r2SCAN+rVV10 gives tetragonal (P42/nmc) Hf0.5Zr0.5O2 (clamped to the polar phase's (001) plane at -1% biaxial strain, in its own lowest orientation, one quasi-random Hf16Zr16O64 cell) (remark: not checked against measurements) a computed energy band gap of 4.83 eV.

r²SCAN predicts that tetragonal (P42/nmc) HfO2 with La on 6.25% of the cation sites and Ta on 6.25% of the cation sites (clamped to the polar phase's (001) plane at 0% biaxial strain, in its own lowest orientation, one quasi-random Hf28La2Ta2O64 cell) (remark: not checked against measurements; the tetragonal cell is distorted, and is tetragonal only on average) has a computed energy band gap (counting any defect levels) of 4.46 eV.

HSE06 gives polar orthorhombic (Pca21) ZrO2 with Sb on 18.8% of the cation sites and compensating vacancies on 4.69% of the O sites (fully relaxed Zr26Sb6O61 supercell, one special quasi-random structure) (remark: not checked against measurements) a computed energy band gap (counting any defect levels) of 3.47 eV.

r²SCAN gives polar orthorhombic (Pca21) Hf0.5Zr0.5O2 with La on 6.25% of the cation sites and compensating vacancies on 1.56% of the O sites (fully relaxed Hf15Zr15La2O63 supercell, one special quasi-random structure) (remark: not checked against measurements) a computed energy band gap (counting any defect levels) of 3.98 eV.

HSE06 on r2SCAN+rVV10 geometries gives polar orthorhombic (Pca21) ZrO2 with Al on 6.25% of the cation sites and compensating vacancies on 1.56% of the O sites (coherent with the (001) plane of the polar phase at -3% biaxial strain, in its own most stable orientation, one SQS supercell (Zr30Al2O63)) (remark: not checked against measurements) a computed energy band gap (counting any defect levels) of 5.14 eV.

HSE06 on r2SCAN+rVV10 geometries predicts that polar orthorhombic Hf0.5Zr0.5O2 (space group Pca2_1) with 6.25% of the cations replaced by Sc and 6.25% by Ta (no applied stress, one quasirandom Hf14Zr14Sc2Ta2O64 supercell, lowest-energy route found for polarity inversion of 32 f.u., path unconstrained) has a computed energy band gap (at the transition state) of 5.32 eV.

HSE06 on r2SCAN+rVV10 geometries gives polar orthorhombic (Pca21) HfO2 with Be on 3.12% of the cation sites and compensating vacancies on 1.56% of the O sites ((001)-oriented film at 0% biaxial strain, single Hf31BeO63 special quasirandom structure) (remark: not checked against measurements) a computed energy band gap (counting any defect levels) of 5.43 eV.

r²SCAN predicts that the antipolar Pbca phase of HfO2 with 12.5% Ce substitution on the cation sublattice (fully relaxed Hf28Ce4O64 supercell, one special quasi-random structure) (remark: not checked against measurements) has a computed energy band gap (counting any defect levels) of 2.36 eV.

rev-vdW-DF2 with spin-orbit coupling predicts that a two-layer vdW heterostructure stacked AbA BaB with WSe2 beneath H-MoSTe (Te-Mo-S from the bottom) (stacking order: bottom → top, anions: uppercase, in-plane lattices: strained to match) (remark: not checked against measurements) has a computed energy band gap of 0.82 eV.

HSE06 on r2SCAN+rVV10 geometries predicts that a rutile TiO2 supercell (8 formula units) containing 1 oxygen vacancy and 2 Ga substituting for Ti (most stable of the configurations tested, unstressed, P1 space group) (remark: not checked against measurements) has a computed energy band gap of 3.69 eV.

HSE06 gives Ca-Zr co-doped wurtzite AlN with 16.7% Ca and 16.7% Zr on the cation sites (fully relaxed Al32Ca8Zr8N48 supercell, one special quasi-random structure) (remark: this method missed its lab check) a computed energy band gap (counting any defect levels) of 2.75 eV.

HSE06 on r2SCAN+rVV10 geometries gives P21/c Hf0.5Zr0.5O2 with 3.12% of the cations replaced by Ca, charge-balanced by O vacancies at 1.56% site concentration (coherent with the (111) plane of the polar phase at -1% biaxial strain, in its own most stable orientation, one SQS supercell (Zr16Hf15CaO63)) (remark: not checked against measurements; the monoclinic phase is strongly distorted) a computed energy band gap (counting any defect levels) of 5.40 eV.

LDA gives tetragonal ZrO2:Ti (P42/nmc, Ti at 6.25% of cations) (fully relaxed Zr30Ti2O64 supercell, one special quasi-random structure) (remark: not checked against measurements) a computed energy band gap (counting any defect levels) of 3.37 eV.

DD-PBE0 on r2SCAN+rVV10 geometries gives anatase-type TiO2 with Ti-site co-doping by 1 Ga and 1 Ta per 16 formula units (lowest-energy atomic arrangement found, Pmm2 after optimization at zero stress) (remark: not checked against measurements) a computed energy band gap of 3.63 eV.

HSE06 on r2SCAN+rVV10 geometries gives polar orthorhombic (Pca21) HfO2 with Ni on 3.12% of the cation sites and compensating vacancies on 1.56% of the O sites (fully relaxed at zero stress, one Hf31NiO63 special quasirandom structure, uniform switching path that exchanges the polar and spacer layers) (remark: another path to the same state is lower) a computed energy band gap (at the transition state) of 4.50 eV.

HSE06 on r2SCAN+rVV10 geometries gives monoclinic (P21/c) ZrO2 (clamped to the polar phase's (001) plane at 0% biaxial strain, in its own lowest orientation) (remark: not checked against measurements) a computed energy band gap of 5.31 eV.

LDA predicts that rutile TiO2 with 1 Gd for Ti and 1 F for O in 8 formula units (lowest arrangement found, stress-free, space group P1) (remark: not checked against measurements; 4f levels left out) has a computed energy band gap of 2.13 eV.

PBEsol predicts that Hf-doped CaTiO3 perovskite (2 Hf replacing Ti per 8 f.u.) (one quasirandom arrangement, vanishing stress tensor, sp. gr. P21) (remark: not checked against measurements) has a computed energy band gap of 2.55 eV.

DD-PBE0 on r2SCAN+rVV10 geometries gives perovskite CaTiO3 with 3 Ca replaced by Y and 3 Ti by Al in a supercell of 8 formula units (one quasirandom arrangement, vanishing stress tensor, sp. gr. P1) (remark: not checked against measurements) a computed energy band gap of 4.14 eV.

HSE06 on r2SCAN+rVV10 geometries gives anatase (TiO2)_8 containing 4 substitutional Sn at Ti positions (one quasirandom arrangement, vanishing stress tensor, sp. gr. P2221) (remark: not checked against measurements) a computed energy band gap of 3.85 eV.

HSE06 on r2SCAN+rVV10 geometries gives boron-doped wurtzite GaN (8.33% of cation sites) (ε = +2% (biaxial), (0001) film, Ga44B4N48 SQS supercell, collective wurtzite-to-wurtzite inversion via the layered-hexagonal geometry) a computed energy band gap (at the transition state) of 3.29 eV.

LDA predicts that polar orthorhombic (Pca21) HfO2 ((001) film at +3% biaxial strain) (remark: not checked against measurements) has a computed energy band gap of 4.37 eV.

HSE06 on r2SCAN+rVV10 geometries predicts that Pca2_1 HfO2 with 12.5 cat.% Y filling consecutive cation layers one by one along the a axis and compensating V_O on 3.12% of O sites (fully relaxed Hf28Y4O62 supercell) (remark: not checked against measurements) has a computed energy band gap (counting any defect levels) of 5.53 eV.

HSE06 on r2SCAN+rVV10 geometries predicts that polar orthorhombic (Pca21) HfO2 with Ba on 3.12% of the cation sites and compensating vacancies on 1.56% of the O sites ((001) film at +2% biaxial strain, one quasi-random Hf31BaO63 cell, uniform polarization reversal through the tetragonal structure) (remark: the tetragonal structure is no minimum here, so the path may pass by others) has a computed energy band gap (at the transition state) of 5.73 eV.